[r2SCAN] ordered BaZr0.5Ti0.5O3 in Pmm2, +0.75% uniaxial strain along [001]: longest distance from Ba to its first shell of neighbours = 3.021 Å, mean transverse strain = -0.158 %
[r2SCAN] Mo1 Se1 Ta1 Te3, nanosheet: lattice constant a = 3.579 Å, lattice constant b = 6.199 Å, mean distance to the nearest neighbour = 2.659 Å, height between the outermost atoms = 3.695 Å, shortest distance from Ta to its first shell of neighbours = 2.537 Å, longest distance from Ta to its first shell of neighbours = 2.793 Å
[PBE] Mo2 N3 W1 in P-6m2: density of states within about 0.2 eV of the Fermi level = 0.552 states/eV per atom
[MACE-MPA-0 (machine-learned potential)] Au2 Ba1 O4 Pb1 in C2/m, +1.5% biaxial strain in the (001) plane: volume = 20.3 Å³/atom
[PBE+D3(BJ)] WMoS2Se2 in P-6m2: volume = 18.5 Å³/atom
[PBE+D3(BJ)] InGaO3 in P63/mmc: elastic constant C33 = 264.1 GPa, elastic constant C44 = 87.98 GPa, Poisson's ratio (Hill average) = 0.317, longitudinal speed of sound in a polycrystal = 6.464 km/s, transverse speed of sound in a polycrystal = 3.347 km/s, elastic Debye temperature = 487.8 K
[PET-OMat-S (machine-learned potential)] Cd1 Hf1 Rb2 Te4 in P-6m2: bulk modulus = 15 GPa
[PBEsol] HgTiO3 in R-3c: volume = 11.3 Å³/atom
[r2SCAN] Ge2 In1 Te5 Y1 in P3m1: computed band gap = 0.27 eV
[PBE+U] F6 Fe1 Rb2 Zn1 in R3m: volume = 15.9 Å³/atom
[PBE] ordered Ta0.5Nb0.5VO5 in Pm, -2% uniaxial strain along [010]: volume = 13.3 Å³/atom
[PBEsol] Cl2 N2 Sn1 Zr1, nanosheet, -2% biaxial strain in its plane: electron affinity = 5.54 eV